First-principles data

r²SCAN predicts that BaPdF<sub>5</sub> (space group C2/c) has a bandgap pressure coefficient α<sub>P</sub> of -19.0 meV/GPa, a calculated bandgap volume deformation potential α<sub>V</sub> of 0.70 eV, a calculated dE_g^dir/d ln V of 0.35 eV, a d(log moment)/d(log volume) of 0.31 and a bulk modulus (K) of 36.8 GPa.
r²SCAN gives Y<sub>4</sub>GaS<sub>3</sub> (space group I4/mmm) an unscreened plasma energy of the conduction electrons of 3.29 eV, a smallest principal Drude plasma energy ħω_p of 2.99 eV, a lowest plasmon energy of 15.19 eV, a solar absorptance of an opaque sample of 55 %, a VLT (10 nm film) of 45 % and a spectral width of the hyperbolic regime of 0.00 eV.
r²SCAN gives NbMoCo<sub>6</sub> (space group Pmm2) a smallest cobalt–cobalt separation d<sub>min</sub> of 2.38 Å, a Mo–Co nearest-neighbor distance of 2.52 Å and a Nb–Co nearest-neighbor distance of 2.54 Å.
r²SCAN gives τ-boride U<sub>2</sub>Co<sub>21</sub>B<sub>6</sub> a calculated band gap E<sub>g</sub> of 0.00 eV.
r²SCAN predicts that Rh8Sn (space group I4/mmm) has a real part of the dielectric function at 633 nm of -21 and an imaginary dielectric function ε<sub>2</sub>(633 nm) of 29.
r2SCAN+rVV10 predicts that Ba<sub>2</sub>PdBi<sub>5</sub> (space group I4mm) has a modulus of elasticity in shear of 12.6 GPa, a Young's modulus of 33.9 GPa, a Poisson ratio of 0.34, a mass density of 8.68 g/cm3, a bulk modulus (K) of 34.5 GPa and a Ranganathan–Ostoja-Starzewski anisotropy index of 0.97.
r²SCAN predicts that Mg5Pt3 (space group C2/m) has a calculated band gap E<sub>g</sub> of 0.00 eV.
r²SCAN gives Pd<sub>9</sub>Si<sub>2</sub>Sb (space group P4/mmm) a 4d-projected electron count per Pd site in the occupied bands of 9.3, a mean energy of the filled palladium 4d states measured from the Fermi level of -3.33 eV, a 3p-projected electron count per Si site in the occupied bands of 2.5, a mean energy of the filled silicon 3p states measured from the Fermi level of -4.89 eV, a 5s-projected electron count per Sb site in the occupied bands of 1.6 and a mean energy of the filled antimony 5s states measured from the Fermi level of -10.18 eV.
r²SCAN gives Sc3Ga2 (space group P4/mbm) an imaginary part of the interband dielectric function at 0.5 eV of 68, an imaginary part of the interband dielectric function at 0.75 eV of 57, an imaginary part of the interband dielectric function at 1 eV of 36, an imaginary part of the interband dielectric function at 1.25 eV of 38, an imaginary part of the interband dielectric function at 1.5 eV of 23 and an imaginary part of the interband dielectric function at 2 eV of 11.
r²SCAN gives CsRb2Pb2F7 (space group C2/m) a 6p-projected electron count per Pb site in the occupied bands of 0.7, a Pb 6p-band center vs. VBM (occupied states) of -4.10 eV, a 2p-projected electron count per F site in the occupied bands of 5.7 and a F 2p-band center vs. VBM (occupied states) of -3.33 eV.
r2SCAN shifted to the HSE06 gap predicts that LuB<sub>12</sub>H<sub>12</sub> (space group C2/c) has a long-wavelength index of refraction of 1.99, a clamped-ion dielectric permittivity ε(∞) of 3.95, an index of refraction n for 589 nm light of 1.91, an optical anisotropy Δn in the long-wavelength limit of 0.064, an optical birefringence at 589 nm of 0.294 and a lowest photon energy with direct absorption coefficient α<sub>dir</sub> ≥ 1 μm⁻¹ of 1.64 eV.
r²SCAN gives the 121Sb Mössbauer spectrum of Pd<sub>4</sub>BiSb (space group C2/m) an isomeric shift of Sb referred to InSb of 0.10 mm/s, a Sb quadrupole coupling constant of 3.20 mm/s, an antimony electric field gradient (V<sub>zz</sub>) of -7.29 ×10²¹ V/m² and an asymmetry parameter η of the Sb EFG tensor of 0.01.
r²SCAN gives ScPd<sub>8</sub>Sb<sub>2</sub> (space group Immm) an unscreened plasma energy of the conduction electrons of 3.90 eV, a smallest principal Drude plasma energy ħω_p of 3.00 eV, a LSPR quality factor −ε′/ε″ (λ = 633 nm) of 0.14, a solar absorptance of an opaque sample of 41 %, a VLT (10 nm film) of 24 % and a spectral width of the hyperbolic regime of 0.00 eV.
r2SCAN+U predicts that Ba<sub>4</sub>FeRuO<sub>8</sub> (space group Cmmm) has a 5p-projected electron count per Ba site in the occupied bands of 5.9, a Ba 5p-band center vs. VBM (occupied states) of -10.99 eV, a 3d-projected electron count per Fe site in the occupied bands of 5.7, a Fe 3d-band center vs. VBM (occupied states) of -5.67 eV, a 4d-projected electron count per Ru site in the occupied bands of 5.6 and a Ru 4d-band center vs. VBM (occupied states) of -3.96 eV.
r²SCAN gives Sc<sub>4</sub>Mg<sub>5</sub>Zr<sub>4</sub> (space group I4/m) a smallest magnesium–magnesium separation d<sub>min</sub> of 3.01 Å, a smallest zirconium–zirconium separation d<sub>min</sub> of 3.07 Å and a Sc–Zr nearest-neighbor distance of 3.17 Å.
HSE gives Li<sub>2</sub>MnBr<sub>5</sub> (space group Cm) a largest sphere-integrated Mn moment magnitude of 3.93 μ_B.